DFT results

r²SCAN run on SrPd2Sb2 (space group P21/m) finished: Pd 4d PDOS per atom integrated over occupied states = 9.4, occupied Pd 4d band center relative to the Fermi level = -3.29 eV, Sb 5s PDOS per atom integrated over occupied states = 1.7, occupied Sb 5s band center relative to the Fermi level = -9.60 eV, Sb 5p PDOS per atom integrated over occupied states = 3.7, occupied Sb 5p band center relative to the Fermi level = -3.26 eV
r2SCAN+rVV10 run on LuCmTe3 (space group Cmcm) finished: Lu 5d PDOS per atom integrated over occupied states = 2.0, Lu 4f PDOS per atom integrated over occupied states = 14, mean energy of the filled lutetium 4f states measured from the valence band edge = -5.51 eV, occupation number n_6d per Cm atom = 2.0, occupation number n_5f per Cm atom = 7.1, centroid of the occupied Cm 5f PDOS (VBM set to zero) = -4.02 eV
r²SCAN run on Ti2VC3 (space group Immm) finished: Ti 3d PDOS per atom integrated over occupied states = 2.8, V 3d PDOS per atom integrated over occupied states = 3.7, occupied V 3d band center relative to the Fermi level = -3.50 eV, C 2p PDOS per atom integrated over occupied states = 3.3, occupied C 2p band center relative to the Fermi level = -3.76 eV
r²SCAN run on Ba6Ag5Bi (space group Immm) finished: Bi 6p PDOS per atom integrated over occupied states = 4.8, occupied Bi 6p band center relative to the Fermi level = -1.88 eV
r2SCAN+rVV10 run on Ba2SiS4 (space group P21/c) finished: Ba 5p PDOS per atom integrated over occupied states = 6.0, mean energy of the filled barium 5p states measured from the valence band edge = -11.85 eV, Si 3p PDOS per atom integrated over occupied states = 2.2, S 3p PDOS per atom integrated over occupied states = 5.1, mean energy of the filled sulfur 3p states measured from the valence band edge = -1.66 eV
r²SCAN run on BaYPt2Ga2 (space group P-3m1) finished: Ba 5p PDOS per atom integrated over occupied states = 5.9, occupied Ba 5p band center relative to the Fermi level = -13.76 eV, Y 4d PDOS per atom integrated over occupied states = 2.1, occupied Y 4d band center relative to the Fermi level = -3.12 eV, Pt 5d PDOS per atom integrated over occupied states = 9.0, occupied Pt 5d band center relative to the Fermi level = -3.35 eV
r²SCAN run on AgCrZrS4 (space group Cm) finished: Ag 4d PDOS per atom integrated over occupied states = 9.8, mean energy of the filled silver 4d states measured from the valence band edge = -3.36 eV, Cr 3d PDOS per atom integrated over occupied states = 4.7, mean energy of the filled chromium 3d states measured from the valence band edge = -2.30 eV, Zr 4d PDOS per atom integrated over occupied states = 2.6, S 3p PDOS per atom integrated over occupied states = 4.7
r²SCAN run on Zr4IrAu (space group F-43m) finished: Zr 4d PDOS per atom integrated over occupied states = 3.0, occupied Zr 4d band center relative to the Fermi level = -2.07 eV, Ir 5d PDOS per atom integrated over occupied states = 7.9, occupied Ir 5d band center relative to the Fermi level = -3.52 eV, Au 5d PDOS per atom integrated over occupied states = 9.5, occupied Au 5d band center relative to the Fermi level = -5.29 eV